{"formula": "Y2PdAg", "sg": "P4/mmm", "xc": "HSE06", "remark": "without LO-TO splitting", "highest optical phonon frequency at Γ [cm-1]": 169}
{"formula": "ZnHfN₂", "sg": "I4̄2d", "xc": "WC", "remark": "doubtful: it includes the strain energy of another functional's geometry", "formation energy [eV atom⁻¹]": -0.9}
{"formula": "NiAuSn", "sg": "I4/mmm", "xc": "PBEsol", "elastic modulus C33 [GPa]": 215.1, "elastic modulus C44 [GPa]": 18.46, "Poisson's ratio (Hill)": 0.397, "longitudinal sound speed in the polycrystalline material [km s⁻¹]": 3.712, "polycrystalline shear wave velocity [km s⁻¹]": 1.538, "Debye temperature from elastic constants [K]": 201.6}
{"formula": "MgHg₃Zn₂S₂Se₄", "sg": "P1", "xc": "evGW0@PBEsol", "calculated band gap [eV]": 0.9}
{"formula": "Ga₂Al₂AsSb₃", "sg": "R3m", "case": "cell parameters taken from Ga₂Al₂PSb₃", "xc": "PET-OMat-S (machine-learned potential)", "lowest Γ-point phonon frequency excluding acoustic modes (imaginary reported as negative) [cm-1]": 36.87}
{"formula": "Ti₂CoNi₃Al₆", "sg": "I4mm", "xc": "MACE-MPA-0 (machine-learned potential)", "polycrystalline shear wave velocity [km s⁻¹]": 3.993, "Debye temperature from elastic constants [K]": 558.6}
{"formula": "ScAgCd₂", "sg": "Fm3̄m", "case": "(111) biaxial strain, ε∥ = +1.6%, ε⊥ = 0", "xc": "SevenNet-l3i5 (machine-learned potential)", "remark": "without LO-TO splitting", "highest optical phonon frequency at Γ [cm-1]": 154}
{"formula": "TiNbSi₄", "sg": "P1̄", "xc": "vdW-DF", "remark": "doubtful: it includes the strain energy of another functional's geometry", "NbSi₂–TiSi₂ mixing energy (Cmcm endmembers as reference) [meV per atom]": 3.301}
{"formula": "YZr₄O₉", "sg": "P1", "case": "10 GPa", "xc": "r2SCAN", "N(E) within ~0.4 eV of EF [states/eV per atom]": 0.272}
{"formula": "Cs₂K₂AgAuSb₂", "sg": "P1̄", "xc": "PBEsol", "hole effective mass (harmonic mean over directions) [mₑ]": 1.569, "arithmetic mean of the Voigt and Reuss shear moduli [GPa]": 8.45, "VRH Young's modulus [GPa]": 21.92, "highest Γ-point phonon frequency of the simulation cell [cm-1]": 191.5, "CsKAgSb–CsKAuSb mixing energy (P21/m endmembers as reference) [meV per atom]": -0.603, "Poisson's ratio (Hill)": 0.298}
{"formula": "Cu₂SnSSe₂", "sg": "Cmc2₁", "xc": "r2SCAN", "formation energy [eV atom⁻¹]": -0.4}
{"formula": "RbK₂P", "sg": "Fm3̄m", "xc": "r2SCAN", "cell volume per atom [Å3/atom]": 32}